Formula  Space group  Case  Method  Remark  Result  measured
trigonal Sr2VSnS6  P-3m1, no. 164  -  DFT-PBEsol  -  atomic volume 22 Å³ per atom  -
Ni3Sn2Bi2  Cm  -  DFT-r2SCAN  -  density of states within about 0.2 eV of the Fermi energy 0.431 states/eV per atom  -
tetragonal NiAuSi4  P4/mmm, no. 123  external pressure of 4.5 GPa  DFT-PBE  -  atomic volume 15 Å³ per atom  -
orthorhombic Sn4S3Se  Imm2, no. 44  -  DFT-PBE  doubtful: it includes the strain energy of another functional's geometry  heat of formation -0.4 eV/atom  -
tetragonal Mg2PbP2  P-4m2, no. 115  -  DFT (LDA)  -  atomic volume 21 Å³ per atom  -
Al3P2As  Imm2  -  PET-OMat-S (machine-learned potential)  -  atomic volume 22 Å³ per atom  -
LiAg3  P63/mmc  +3% biaxial strain in the (0001) plane, other dimensions held  MS2  -  density of states at the Fermi energy 0.312 states/eV per atom  -
tetragonal InGaAl2N4  P-42m, no. 111  biaxial ε_∥ = +0.5%, (001) plane  DFT-PBEsol  -  ε_s 10  -
tetragonal CaMoSe2Cl  I-4m2, no. 119  in the unit cell of CaMoS2Cl  optB88-vdW  -  calculated energy gap 0.0 eV  -
hexagonal Ti6GaAs  P-6m2, no. 187  -  DFT (LDA)  doubtful: it includes the strain energy of another functional's geometry  heat of formation -0.5 eV/atom  -
trigonal Co7GeSi  P3m1, no. 156  -  WC  -  total magnetic moment per atom 1.0 Bohr magnetons per atom  -
orthorhombic Zn6B2C3O3  Pmm2, no. 25  external pressure of 6 GPa  DFT (LDA)  -  density of states within about 0.4 eV of the Fermi energy 0.190 states/eV per atom  -
bromellite (BeO)  -  uniaxially strained by -0.8% along [0001]  DFT-PBEsol  -  cell parameter a 2.700 Å; cell length c 4.343 Å; ρ 3.031 g/cm^3; avg. NN distance r_NN 1.645 Å; minimum first-shell distance around O 1.645 Å; longest O–neighbour distance in the first coordination sphere 1.645 Å  unstrained BeO (bromellite (zincite type), P63mc): a = 2.698, c = 4.377 Å (299 K, X-ray diffraction); unstrained BeO (bromellite, P63mc): density 3.02 g/cm³
orthorhombic NaLiB2H8  Amm2, no. 38  -  DFT-PBE  -  conduction-band effective mass 0.93 m_e  -
tetragonal Co5Ge2Si3  P4/mmm, no. 123  external pressure of 2 GPa  DFT-PBEsol  -  density of states within about 0.2 eV of the Fermi energy 0.627 states/eV per atom; spin polarization ratio near the Fermi energy -25.78 %; largest on-site spin moment 0.546 μB  -
MgZn3O4  P3m1  -0.8% biaxial strain in the (0001) plane  DFT-PBEsol  -  hole eff. mass (directional harmonic avg.) 0.629 m_e; strain energy E_s 1.086 meV atom⁻¹; average in-plane stress (σ_xx + σ_yy)/2 (tensile > 0) -1.711 GPa  -